First-principles data

r2SCAN+U run on CoTaO₄ (I4₁md, No. 109) finished: density = 7.70 g/cm³
r2SCAN run on Rb₄Pb₂Ti₃O₇ (P1̄, No. 2) finished: density = 4.57 g/cm³, energy above competing phases = 35 meV/atom, cohesive energy = 4.99 eV/atom
PBE run on Cs₂ZrTe₃ (Cmcm, No. 63) finished: density = 4.37 g/cm³, energy above competing phases = -106 meV/atom, cohesive energy = 3.55 eV/atom
rev-vdW-DF2 run on PbO (Cmcm, No. 63) finished: density = 7.84 g/cm³, energy above competing phases = 30 meV/atom [observed: PbO (litharge, tetragonal, P4/nmm): density = 9.334 g/cm³ (X-ray)]
r2SCAN run on Lu₂Fe₃Co (R3̄m, No. 166) finished: density = 10.33 g/cm³, energy above competing phases = -32 meV/atom, cohesive energy = 4.72 eV/atom, states at Fermi level = 0.27 per eV per atom
r2SCAN run on ε-Bi2O3 (Pccn) finished: density = 8.51 g/cm³, energy above competing phases = -48 meV/atom, cohesive energy = 3.90 eV/atom [observed: Bi2O3 (P21/c): cohesive energy = 3.61 eV per atom (heats of formation); Bi2O3 (α (bismite), P21/c): density = 9.371 g/cm³ (298 K, X-ray density)]
r2SCAN run on Mn₂AlTi₃O₈ (R3̄m, No. 166) finished: density = 4.47 g/cm³, cohesive energy = 6.17 eV/atom
r2SCAN run on Eu₂H₃Cl (P3̄m1, No. 164) finished: density = 6.02 g/cm³, energy above competing phases = 10 meV/atom, cohesive energy = 3.33 eV/atom
r2SCAN run on Lu₃RhAl₅ (P6̄2m, No. 189) finished: density = 7.29 g/cm³, cohesive energy = 4.75 eV/atom, states at Fermi level = 0.312 per eV per atom
r2SCAN+U run on Ca₂CoSiO₆ (P2₁/c, No. 14) finished: density = 4.53 g/cm³, energy above competing phases = 191 meV/atom
r2SCAN+U run on CsMnF₄ (P1, No. 1) finished: density = 3.63 g/cm³, energy above competing phases = 26 meV/atom
r2SCAN+U run on BaFeO₂ (P4/mmm, No. 123) finished: density = 5.91 g/cm³, energy above competing phases = 50 meV/atom
r2SCAN+U run on rhombohedral HgMnO₃ finished: density = 9.39 g/cm³, energy above competing phases = 134 meV/atom
r2SCAN run on calcite-type BaCO₃ finished: density = 3.84 g/cm³, energy above competing phases = 75 meV/atom, cohesive energy = 6.01 eV/atom [observed: BaCO3 (Pnma): density = 4.3 g/cm³ (synthetic)]
r2SCAN+rVV10 run on Cs4KBr5 (R-3m) finished: density = 3.63 g/cm³, energy above competing phases = 40 meV/atom, cohesive energy = 3.15 eV/atom
r2SCAN run on U3Ni3Bi4 (I-43d) finished: density = 12.82 g/cm³, energy above competing phases = -41 meV/atom, cohesive energy = 4.30 eV/atom
r2SCAN run on Na₃As (P6₃/mmc, No. 194) finished: density = 2.42 g/cm³, energy above competing phases = -243 meV/atom, cohesive energy = 2.08 eV/atom [observed: density = 2.37 g/cm³ (Na3As type, X-ray density)]
r2SCAN run on Rb₂MnCl₄ (Pbam, No. 55) finished: density = 2.92 g/cm³, energy above competing phases = 53 meV/atom, cohesive energy = 3.38 eV/atom [observed: Rb2MnCl4 (K2NiF4 type, I4/mmm): density = 2.97 g/cm³ (immersion)]
r2SCAN+U run on CsCoO₂ (Cmce, No. 64) finished: density = 4.81 g/cm³, energy above competing phases = -32 meV/atom
PBE run on MgZrS₂ (P6₃/mmc, No. 194) finished: density = 4.18 g/cm³, energy above competing phases = 70 meV/atom, cohesive energy = 4.94 eV/atom
r2SCAN run on La2Pt2InH5 (P4/mbm) finished: density = 9.08 g/cm³, energy above competing phases = 105 meV/atom, cohesive energy = 3.96 eV/atom, states at Fermi level = 0.41 per eV per atom
r2SCAN run on UCuGa (P6₃/mmc, No. 194) finished: density = 11.66 g/cm³, energy above competing phases = -34 meV/atom, cohesive energy = 4.29 eV/atom, states at Fermi level = 0.81 per eV per atom
r2SCAN run on RbCu₃O₂ (P3̄m1, No. 164) finished: density = 4.39 g/cm³, energy above competing phases = 8 meV/atom, cohesive energy = 3.80 eV/atom
r2SCAN+rVV10 run on Cs₂SnO₃ (Cmcm, No. 63) finished: density = 5.73 g/cm³, energy above competing phases = -62 meV/atom, cohesive energy = 4.10 eV/atom